First-principles data

Sn on a ZnO (10-10) substrate by r2SCAN meta-GGA → interfacial energy 0.94 J/m²
Tl on AlGaN2(0001) by r2SCAN meta-GGA → interfacial energy 1.61 J/m²
Ru₂Si on a Si (111) substrate, with Cl segregated at the interface by r2SCAN meta-GGA → interfacial energy 0.06 J/m²
MgRh on an AlP (001) substrate by r2SCAN meta-GGA → interfacial energy 0.24 J/m²
ScH₂ on an AlGaSb₂ (001) substrate by r2SCAN meta-GGA → interfacial energy 0.54 J/m²
TiSi on a CdS (0001) substrate by r2SCAN meta-GGA → interfacial energy -0.28 J/m²
WIr on an AlGaN₂ (10-10) substrate by r2SCAN meta-GGA → interfacial energy 2.57 J/m²
Y3Si5 on Si(111), with segregated Ga by r2SCAN meta-GGA → interfacial energy 0.20 J/m²
LaGa2 on GaN(0001) by r2SCAN meta-GGA → interfacial energy 1.14 J/m²
Ca₃Au on a SiGe (001) substrate by r2SCAN meta-GGA → interfacial energy -0.49 J/m²
NiZn on a 3C-SiC (110) substrate by r2SCAN meta-GGA → interfacial energy 2.10 J/m²
ZrAl₃ on an AlN (0001) substrate by r2SCAN meta-GGA → interfacial energy 1.96 J/m²